Simulation summary

Q: What does MACE-MPA-0 (machine-learned potential) give for Mg3CoF8 in C2/m?
A: The bulk modulus B is 90 GPa.